Formula & Space group & Functional & Result \\
\hline
Al$_{9}$Ir$_{2}$Ba & P6/mmm, #191 & r2SCAN meta-GGA & stiffness coefficient c$_{11}$ 174 GPa; stiffness coefficient c$_{12}$ 72.8 GPa; stiffness coefficient c$_{13}$ 45.9 GPa; stiffness coefficient c$_{33}$ 168 GPa; stiffness coefficient c$_{44}$ 71.1 GPa \\
Rb$_{2}$O$_{2}$Br & C2/m, #12 & r2SCAN+rVV10 & stiffness coefficient c$_{46}$ 1.0 GPa \\
In$_{5}$Gd$_{3}$ & Cmcm, #63 & r2SCAN meta-GGA & stiffness coefficient c$_{44}$ 16.7 GPa; stiffness coefficient c$_{55}$ 25.0 GPa; stiffness coefficient c$_{66}$ 25.2 GPa \\
Y3CuSnS7 & P63 & r2SCAN meta-GGA & stiffness coefficient c$_{11}$ 114 GPa; stiffness coefficient c$_{12}$ 41.0 GPa; stiffness coefficient c$_{13}$ 47.8 GPa; stiffness coefficient c$_{33}$ 79.7 GPa; stiffness coefficient c$_{44}$ 31.5 GPa \\
LiNH$_{3}$I & Cmc2$_{1}$, #36 & r2SCAN+rVV10 & stiffness coefficient c$_{11}$ 22.8 GPa; stiffness coefficient c$_{12}$ 9.3 GPa; stiffness coefficient c$_{13}$ 11.6 GPa; stiffness coefficient c$_{22}$ 26.0 GPa; stiffness coefficient c$_{23}$ 8.8 GPa; stiffness coefficient c$_{33}$ 17.6 GPa \\
Y8MgS4 & I4/m & r2SCAN+rVV10 & stiffness coefficient c$_{11}$ 108 GPa; stiffness coefficient c$_{12}$ 37.8 GPa; stiffness coefficient c$_{13}$ 38.9 GPa; stiffness coefficient c$_{33}$ 124 GPa; stiffness coefficient c$_{44}$ 47.6 GPa; stiffness coefficient c$_{66}$ 32.2 GPa \\
In$_{2}$MgN$_{2}$ & R$\bar{3}$m, #166 & r2SCAN meta-GGA & stiffness coefficient c$_{11}$ 216 GPa; stiffness coefficient c$_{12}$ 84.3 GPa; stiffness coefficient c$_{13}$ 42.1 GPa; stiffness coefficient c$_{33}$ 262 GPa; stiffness coefficient c$_{44}$ 45.6 GPa; stiffness coefficient c$_{14}$ -4.3 GPa \\
C$_{2}$H$_{4}$N$_{4}$S & P2$_{1}$/c, #14 & r2SCAN+rVV10 & stiffness coefficient c$_{11}$ 19.0 GPa; stiffness coefficient c$_{12}$ 16.3 GPa; stiffness coefficient c$_{13}$ 7.7 GPa; stiffness coefficient c$_{22}$ 31.1 GPa; stiffness coefficient c$_{23}$ 7.5 GPa; stiffness coefficient c$_{33}$ 70.3 GPa \\
Ag$_{8}$Sb$_{5}$As$_{3}$S$_{16}$ & P1, #1 & r2SCAN meta-GGA & stiffness coefficient c$_{11}$ 59.9 GPa; stiffness coefficient c$_{12}$ 24.2 GPa; stiffness coefficient c$_{13}$ 28.7 GPa; stiffness coefficient c$_{22}$ 79.6 GPa; stiffness coefficient c$_{23}$ 34.0 GPa; stiffness coefficient c$_{33}$ 69.6 GPa \\
Si2SeS3 & Cm & r2SCAN+rVV10 & stiffness coefficient c$_{44}$ 3.3 GPa; stiffness coefficient c$_{55}$ 4.5 GPa; stiffness coefficient c$_{66}$ 3.3 GPa; stiffness coefficient c$_{15}$ -4.5 GPa; stiffness coefficient c$_{25}$ 3.2 GPa; stiffness coefficient c$_{35}$ 4.5 GPa \\
VNiF$_{6}$ & P$\bar{1}$, #2 & r2SCAN+U & stiffness coefficient c$_{44}$ 54.3 GPa; stiffness coefficient c$_{55}$ 51.8 GPa; stiffness coefficient c$_{66}$ 40.3 GPa; stiffness coefficient c$_{14}$ 22.8 GPa; stiffness coefficient c$_{15}$ 3.2 GPa; stiffness coefficient c$_{16}$ -1.0 GPa \\
Zn$_{5}$Ir$_{6}$Ge & Cmmm, #65 & r2SCAN meta-GGA & stiffness coefficient c$_{11}$ 386 GPa; stiffness coefficient c$_{12}$ 143 GPa; stiffness coefficient c$_{13}$ 183 GPa; stiffness coefficient c$_{22}$ 382 GPa; stiffness coefficient c$_{23}$ 180 GPa; stiffness coefficient c$_{33}$ 344 GPa \\
Ir$_{3}$Hf$_{2}$Mg$_{2}$ & R$\bar{3}$m, #166 & r2SCAN meta-GGA & stiffness coefficient c$_{11}$ 255 GPa; stiffness coefficient c$_{12}$ 110 GPa; stiffness coefficient c$_{13}$ 84.4 GPa; stiffness coefficient c$_{33}$ 182 GPa; stiffness coefficient c$_{44}$ 45.0 GPa; stiffness coefficient c$_{14}$ 15.9 GPa \\
Mo$_{2}$NCl$_{7}$ & P$\bar{1}$, #2 & r2SCAN+U+rVV10 & stiffness coefficient c$_{24}$ 1.5 GPa; stiffness coefficient c$_{25}$ -1.2 GPa; stiffness coefficient c$_{26}$ 7.9 GPa; stiffness coefficient c$_{34}$ -1.7 GPa; stiffness coefficient c$_{35}$ 0.4 GPa; stiffness coefficient c$_{36}$ 0.5 GPa \\
GaAgMg$_{2}$Ba & I4mm, #107 & r2SCAN meta-GGA & stiffness coefficient c$_{11}$ 73.3 GPa; stiffness coefficient c$_{12}$ 13.4 GPa; stiffness coefficient c$_{13}$ 33.0 GPa; stiffness coefficient c$_{33}$ 48.3 GPa; stiffness coefficient c$_{44}$ 18.3 GPa; stiffness coefficient c$_{66}$ 6.9 GPa \\
Rb$_{2}$B$_{4}$O$_{7}$ & P$\bar{1}$, #2 & r2SCAN meta-GGA & stiffness coefficient c$_{44}$ 22.9 GPa; stiffness coefficient c$_{55}$ 27.6 GPa; stiffness coefficient c$_{66}$ 19.0 GPa; stiffness coefficient c$_{14}$ -4.8 GPa; stiffness coefficient c$_{15}$ 0.4 GPa; stiffness coefficient c$_{16}$ -6.8 GPa \\
ZnFe & P4/mmm, #123 & r2SCAN meta-GGA & stiffness coefficient c$_{11}$ 319 GPa; stiffness coefficient c$_{12}$ 21.2 GPa; stiffness coefficient c$_{13}$ 92.3 GPa; stiffness coefficient c$_{33}$ 205 GPa; stiffness coefficient c$_{44}$ 80.3 GPa; stiffness coefficient c$_{66}$ 10.3 GPa \\
Sc$_{5}$As$_{4}$Se & Immm, #71 & r2SCAN meta-GGA & stiffness coefficient c$_{44}$ 51.2 GPa; stiffness coefficient c$_{55}$ 84.8 GPa; stiffness coefficient c$_{66}$ 51.5 GPa \\
PdMg$_{3}$Y & P2$_{1}$/m, #11 & r2SCAN meta-GGA & stiffness coefficient c$_{11}$ 95.2 GPa; stiffness coefficient c$_{12}$ 29.7 GPa; stiffness coefficient c$_{13}$ 40.3 GPa; stiffness coefficient c$_{22}$ 101 GPa; stiffness coefficient c$_{23}$ 24.8 GPa; stiffness coefficient c$_{33}$ 102 GPa \\
Sr$_{3}$SbAs & P2$_{1}$/c, #14 & r2SCAN+rVV10 & stiffness coefficient c$_{11}$ 80.5 GPa; stiffness coefficient c$_{12}$ 20.6 GPa; stiffness coefficient c$_{13}$ 18.6 GPa; stiffness coefficient c$_{22}$ 60.2 GPa; stiffness coefficient c$_{23}$ 22.1 GPa; stiffness coefficient c$_{33}$ 50.0 GPa \\
Lu$_{2}$CaS$_{4}$ & Pnma, #62 & r2SCAN meta-GGA & stiffness coefficient c$_{11}$ 117 GPa; stiffness coefficient c$_{12}$ 40.6 GPa; stiffness coefficient c$_{13}$ 51.7 GPa; stiffness coefficient c$_{22}$ 154 GPa; stiffness coefficient c$_{23}$ 33.9 GPa; stiffness coefficient c$_{33}$ 116 GPa \\
PtTl$_{2}$K$_{2}$O$_{6}$ & C2/m, #12 & r2SCAN meta-GGA & stiffness coefficient c$_{11}$ 170 GPa; stiffness coefficient c$_{12}$ 69.8 GPa; stiffness coefficient c$_{13}$ 34.2 GPa; stiffness coefficient c$_{22}$ 172 GPa; stiffness coefficient c$_{23}$ 28.0 GPa; stiffness coefficient c$_{33}$ 89.9 GPa \\
Ca5LaAg6 & Cmmm & r2SCAN meta-GGA & stiffness coefficient c$_{11}$ 70.4 GPa; stiffness coefficient c$_{12}$ 24.7 GPa; stiffness coefficient c$_{13}$ 32.2 GPa; stiffness coefficient c$_{22}$ 73.9 GPa; stiffness coefficient c$_{23}$ 32.6 GPa; stiffness coefficient c$_{33}$ 62.1 GPa \\
BaCF & C2/m, #12 & r2SCAN meta-GGA & stiffness coefficient c$_{46}$ 9.0 GPa \\
Mo$_{2}$ScYC$_{3}$ & Cm, #8 & r2SCAN meta-GGA & stiffness coefficient c$_{44}$ 83.2 GPa; stiffness coefficient c$_{55}$ 77.9 GPa; stiffness coefficient c$_{66}$ 88.1 GPa; stiffness coefficient c$_{15}$ -31.7 GPa; stiffness coefficient c$_{25}$ -0.9 GPa; stiffness coefficient c$_{35}$ -5.4 GPa \\
CeNbO4 & C2/c & r2SCAN+U & stiffness coefficient c$_{46}$ 5.3 GPa \\
HfSc$_{2}$P$_{2}$ & P4/mbm, #127 & r2SCAN meta-GGA & stiffness coefficient c$_{11}$ 230 GPa; stiffness coefficient c$_{12}$ 54.4 GPa; stiffness coefficient c$_{13}$ 65.5 GPa; stiffness coefficient c$_{33}$ 199 GPa; stiffness coefficient c$_{44}$ 76.9 GPa; stiffness coefficient c$_{66}$ 91.6 GPa \\
GaMn$_{2}$Hf$_{3}$ & P4/mmm, #123 & r2SCAN meta-GGA & stiffness coefficient c$_{11}$ 273 GPa; stiffness coefficient c$_{12}$ 87.1 GPa; stiffness coefficient c$_{13}$ 101 GPa; stiffness coefficient c$_{33}$ 237 GPa; stiffness coefficient c$_{44}$ 66.6 GPa; stiffness coefficient c$_{66}$ 72.8 GPa \\
Ga$_{2}$Zn$_{2}$YSr & P$\bar{3}$m1, #164 & r2SCAN meta-GGA & stiffness coefficient c$_{11}$ 146 GPa; stiffness coefficient c$_{12}$ 22.0 GPa; stiffness coefficient c$_{13}$ 30.1 GPa; stiffness coefficient c$_{33}$ 76.0 GPa; stiffness coefficient c$_{44}$ 32.2 GPa; stiffness coefficient c$_{14}$ 1.6 GPa \\
Ru$_{4}$VNb$_{5}$ & C2/m, #12 & r2SCAN meta-GGA & stiffness coefficient c$_{44}$ 103 GPa; stiffness coefficient c$_{55}$ 92.3 GPa; stiffness coefficient c$_{66}$ 83.4 GPa; stiffness coefficient c$_{15}$ -7.8 GPa; stiffness coefficient c$_{25}$ 6.4 GPa; stiffness coefficient c$_{35}$ 3.9 GPa \\
LiAsSe$_{2}$ & Cc, #9 & r2SCAN meta-GGA & stiffness coefficient c$_{11}$ 46.9 GPa; stiffness coefficient c$_{12}$ 8.0 GPa; stiffness coefficient c$_{13}$ 13.7 GPa; stiffness coefficient c$_{22}$ 49.9 GPa; stiffness coefficient c$_{23}$ 8.7 GPa; stiffness coefficient c$_{33}$ 47.0 GPa \\
Li$_{3}$P$_{7}$ & P2$_{1}$2$_{1}$2$_{1}$, #19 & r2SCAN meta-GGA & stiffness coefficient c$_{11}$ 50.0 GPa; stiffness coefficient c$_{12}$ 20.6 GPa; stiffness coefficient c$_{13}$ 18.1 GPa; stiffness coefficient c$_{22}$ 38.8 GPa; stiffness coefficient c$_{23}$ 18.3 GPa; stiffness coefficient c$_{33}$ 37.3 GPa \\